* ruthenium metal (P6$_3$/mmc), ordered alloy with nickel at a site fraction x = 1/16 on the ruthenium sublattice, electrically neutral P-6m2 cell of Ru$_{15}$Ni, tensile test along [0001], fully relaxed apart from the imposed strain: r²SCAN (remark: run without spin, though a magnetic state lies lower at the highest stress) transverse strain ε_[2-1-10] under an applied tensile strain of 1% -0.2 %, transverse strain ε_[2-1-10] under an applied tensile strain of 2.5% -0.6 %, transverse strain ε_[2-1-10] under an applied tensile strain of 5% -1.0 %, transverse strain ε_[2-1-10] under an applied tensile strain of 7.5% -1.4 %, transverse strain ε_[2-1-10] under an applied tensile strain of 8.8% -1.6 %, transverse strain ε_[2-1-10] under an applied tensile strain of 10% -1.9 %
* hexagonal tungsten carbide (P-6m2), WC-type, [2-1-10] tension under a constant hydrostatic pressure of 4 GPa, other stress components relaxed, stress and strain relative to the hydrostatic state: r²SCAN transverse strain perpendicular to the loading direction and to [0001] at 30% tensile strain -12.6 %
* cubic cobalt aluminide (Pm-3m), under [110] uniaxial tensile stress: r²SCAN (remark: run without spin, though a magnetic state lies lower at the highest stress) transverse strain ε_[001] under an applied tensile strain of 1% -0.3 %, transverse strain ε_[001] under an applied tensile strain of 2.5% -0.7 %, transverse strain ε_[001] under an applied tensile strain of 5% -1.3 %, transverse strain ε_[001] under an applied tensile strain of 7.5% -1.7 %, transverse strain ε_[001] under an applied tensile strain of 10% -2.1 %
* cubic nickel disilicide (Fm-3m), fluorite structure, uniaxial tension along [100], all other stress components relaxed: r²SCAN (remark: past the first instability in r2SCAN) transverse strain ε_[010] under an applied tensile strain of 70% -11.3 %
* CuI (F-43m), in tension along [110], other stresses relaxed: r²SCAN transverse strain ε_[001] under an applied tensile strain of 1% -0.7 %, transverse strain ε_[001] under an applied tensile strain of 2.5% -1.7 %, transverse strain ε_[001] under an applied tensile strain of 5% -3.6 %, transverse strain ε_[001] under an applied tensile strain of 7.5% -5.5 %, transverse strain ε_[001] under an applied tensile strain of 10% -7.4 %, transverse strain ε_[001] under an applied tensile strain of 12.5% -9.5 %
* Al3Sc (Pm-3m), L12 structure, in tension along [210], other stresses relaxed: r²SCAN transverse strain ε_[001] under an applied tensile strain of 15% -4.2 %, transverse strain ε_[001] under an applied tensile strain of 17.5% -5.3 %, transverse strain ε_[001] under an applied tensile strain of 18.8% -5.9 %, transverse strain ε_[001] under an applied tensile strain of 20% -7.3 %
* AlAs (F-43m), under a constant hydrostatic tension of 2 GPa, in tension along [100], other stresses relaxed, stress and strain counted from the hydrostatic state: r²SCAN transverse strain perpendicular to the loading direction and to [010] at 30% tensile strain -4.0 %, transverse strain perpendicular to the loading direction and to [010] at 32.5% tensile strain -4.0 %, transverse strain perpendicular to the loading direction and to [010] at 35% tensile strain -4.4 %, transverse strain perpendicular to the loading direction and to [010] at 37.5% tensile strain -4.7 %, transverse strain perpendicular to the loading direction and to [010] at 40% tensile strain -5.6 %
* cubic cadmium telluride (F-43m), compressed along the [100] axis, cell otherwise free to relax: r²SCAN lateral strain ε$_{lat}$ parallel to [010] at 24% axial shortening 10.4 %, lateral strain ε$_{lat}$ parallel to [010] at 26% axial shortening 11.2 %, lateral strain ε$_{lat}$ parallel to [010] at 28% axial shortening 12.0 %
* trigonal Pd$_2$Al$_3$ (P-3m1), D513, tensile strain along [2-1-10], remaining stresses relaxed: r²SCAN (remark: past the first instability in r2SCAN) transverse strain ε_[01-10] under an applied tensile strain of 15% -3.1 %, transverse strain ε_[01-10] under an applied tensile strain of 17.5% -3.3 %, transverse strain ε_[01-10] under an applied tensile strain of 20% -3.6 %, transverse strain ε_[01-10] under an applied tensile strain of 22.5% -3.9 %, transverse strain ε_[01-10] under an applied tensile strain of 25% -4.0 %, transverse strain ε_[01-10] under an applied tensile strain of 27.5% -4.1 %
* Ni (Fm-3m), in tension along [211], other stresses relaxed: PBEsol (remark: past the first instability in PBEsol) transverse strain perpendicular to the loading direction and to [01-1] at 10% tensile strain -2.7 %, transverse strain perpendicular to the loading direction and to [01-1] at 12.5% tensile strain -3.4 %, transverse strain perpendicular to the loading direction and to [01-1] at 15% tensile strain -4.3 %, transverse strain perpendicular to the loading direction and to [01-1] at 17.5% tensile strain -5.2 %, transverse strain perpendicular to the loading direction and to [01-1] at 20% tensile strain -6.3 %, transverse strain perpendicular to the loading direction and to [01-1] at 22.5% tensile strain -7.4 %
* hexagonal gallium(II) sulfide (P6$_3$/mmc), isostructural with β-GaS, [0001] tensile strain under uniaxial stress conditions: r2SCAN+rVV10 (remark: the structure may change to another form before the highest stress) transverse strain perpendicular to the loading direction and to [2-1-10] at 10% tensile strain -0.2 %, transverse strain perpendicular to the loading direction and to [2-1-10] at 12.5% tensile strain -0.2 %
* cubic tantalum monocarbide (Fm-3m), under [111] uniaxial tensile stress: r²SCAN (remark: past the first instability in r2SCAN) transverse strain perpendicular to the loading direction and to [1-10] at 27.5% tensile strain -4.9 %, transverse strain perpendicular to the loading direction and to [1-10] at 30% tensile strain -5.5 %, transverse strain perpendicular to the loading direction and to [1-10] at 32.5% tensile strain -6.1 %, transverse strain perpendicular to the loading direction and to [1-10] at 35% tensile strain -6.8 %, transverse strain perpendicular to the loading direction and to [1-10] at 37.5% tensile strain -7.3 %, transverse strain perpendicular to the loading direction and to [1-10] at 40% tensile strain -7.9 %
* cubic BZO (Pm-3m), cubic perovskite, uniaxial tensile stress along [111], all other stress components zero: r²SCAN (remark: past the first instability in r2SCAN) transverse strain ε_[1-10] under an applied tensile strain of 52.5% -7.1 %, transverse strain ε_[1-10] under an applied tensile strain of 55% -7.3 %, transverse strain ε_[1-10] under an applied tensile strain of 57.5% -7.4 %
* Zr (P63/mmc), in tension along [2-1-10], other stresses relaxed: r²SCAN transverse strain ε_[0001] under an applied tensile strain of 1% -0.3 %, transverse strain ε_[0001] under an applied tensile strain of 2.5% -0.7 %, transverse strain ε_[0001] under an applied tensile strain of 3.8% -1.0 %, transverse strain ε_[0001] under an applied tensile strain of 4.4% -1.3 %, transverse strain ε_[0001] under an applied tensile strain of 5% -1.5 %, transverse strain ε_[0001] under an applied tensile strain of 5.3% -1.7 %
* PtAl2 (Fm-3m), fluorite-type structure, under a constant hydrostatic pressure of 8 GPa, in tension along [100], other stresses relaxed, stress and strain counted from the hydrostatic state: r²SCAN (remark: past the first instability in r2SCAN) transverse strain ε_[010] under an applied tensile strain of 40% -11.8 %, transverse strain ε_[010] under an applied tensile strain of 42.5% -12.2 %, transverse strain ε_[010] under an applied tensile strain of 45% -12.6 %, transverse strain ε_[010] under an applied tensile strain of 47.5% -12.9 %, transverse strain ε_[010] under an applied tensile strain of 50% -13.3 %, transverse strain ε_[010] under an applied tensile strain of 52.5% -13.6 %
* cubic cobalt (Fm-3m), under [111] uniaxial tensile stress: PBEsol (remark: past the first instability in PBEsol) transverse strain perpendicular to the loading direction and to [1-10] at 27.5% tensile strain -3.1 %, transverse strain perpendicular to the loading direction and to [1-10] at 30% tensile strain -3.3 %, transverse strain perpendicular to the loading direction and to [1-10] at 32.5% tensile strain -3.4 %
* RuSi (Pm-3m), in tension along [221], other stresses relaxed: r²SCAN transverse strain perpendicular to the loading direction and to [1-10] at 1% tensile strain -0.2 %, transverse strain perpendicular to the loading direction and to [1-10] at 2.5% tensile strain -0.5 %, transverse strain perpendicular to the loading direction and to [1-10] at 5% tensile strain -1.0 %
* tungsten (Im-3m), ordered alloy with titanium at a site fraction x = 1/16 on the tungsten sublattice, charge-neutral W$_{15}$Ti cell with Pm-3m symmetry, uniaxial tensile loading along [100], all other stress components relaxed to zero: r²SCAN transverse strain perpendicular to the loading direction and to [010] at 1% tensile strain -0.3 %, transverse strain perpendicular to the loading direction and to [010] at 2.5% tensile strain -0.7 %, transverse strain perpendicular to the loading direction and to [010] at 5% tensile strain -1.3 %, transverse strain perpendicular to the loading direction and to [010] at 7.5% tensile strain -2.0 %, transverse strain perpendicular to the loading direction and to [010] at 10% tensile strain -2.7 %, transverse strain perpendicular to the loading direction and to [010] at 12.5% tensile strain -3.4 %
* cubic boron arsenide (F-43m), under [211] uniaxial tensile stress: r²SCAN transverse strain ε_[01-1] under an applied tensile strain of 15% -1.0 %, transverse strain ε_[01-1] under an applied tensile strain of 16.2% -1.1 %, transverse strain ε_[01-1] under an applied tensile strain of 17.5% -1.1 %, transverse strain ε_[01-1] under an applied tensile strain of 18.1% -1.1 %, transverse strain ε_[01-1] under an applied tensile strain of 18.8% -1.1 %, transverse strain ε_[01-1] under an applied tensile strain of 20% -1.1 %
* cubic silicon carbide (F-43m), compressed along the [110] axis, cell otherwise free to relax: r²SCAN lateral strain normal to both the load axis and [001] at 12% axial compression -0.8 %
* copper (Fm-3m), ordered alloy with molybdenum at a site fraction x = 1/16 on the copper sublattice, charge-neutral Cu$_{15}$Mo supercell (Im-3m) under uniaxial tensile stress along [110]: r²SCAN (remark: run without spin, though a magnetic state lies lower at the highest stress) transverse strain perpendicular to the loading direction and to [001] at 8.1% tensile strain 2.6 %, transverse strain perpendicular to the loading direction and to [001] at 8.8% tensile strain 3.0 %, transverse strain perpendicular to the loading direction and to [001] at 10% tensile strain 4.2 %
* TiB2 (P6/mmm), AlB2-type structure, in tension along [0001], other stresses relaxed: r²SCAN transverse strain ε_[2-1-10] under an applied tensile strain of 1% -0.1 %, transverse strain ε_[2-1-10] under an applied tensile strain of 2.5% -0.3 %, transverse strain ε_[2-1-10] under an applied tensile strain of 5% -0.6 %, transverse strain ε_[2-1-10] under an applied tensile strain of 7.5% -0.8 %, transverse strain ε_[2-1-10] under an applied tensile strain of 10% -1.0 %, transverse strain ε_[2-1-10] under an applied tensile strain of 12.5% -1.2 %
* cubic indium(III) arsenide (F-43m), uniaxial tension along [100] superimposed on a constant hydrostatic tensile stress of 2 GPa, other stress components relaxed, stress and strain relative to the hydrostatic state: r²SCAN transverse strain perpendicular to the loading direction and to [010] at 1% tensile strain -0.3 %, transverse strain perpendicular to the loading direction and to [010] at 2.5% tensile strain -0.8 %, transverse strain perpendicular to the loading direction and to [010] at 5% tensile strain -1.5 %, transverse strain perpendicular to the loading direction and to [010] at 7.5% tensile strain -2.2 %, transverse strain perpendicular to the loading direction and to [010] at 10% tensile strain -2.7 %, transverse strain perpendicular to the loading direction and to [010] at 12.5% tensile strain -3.2 %
* Ti5Si3 (P63/mcm), Mn5Si3-type structure, in tension along [10-10], other stresses relaxed: r²SCAN transverse strain perpendicular to the loading direction and to [-12-10] at 1% tensile strain -0.1 %, transverse strain perpendicular to the loading direction and to [-12-10] at 2.5% tensile strain -0.3 %, transverse strain perpendicular to the loading direction and to [-12-10] at 5% tensile strain -0.5 %, transverse strain perpendicular to the loading direction and to [-12-10] at 7.5% tensile strain -0.8 %, transverse strain perpendicular to the loading direction and to [-12-10] at 10% tensile strain -1.0 %, transverse strain perpendicular to the loading direction and to [-12-10] at 12.5% tensile strain -1.3 %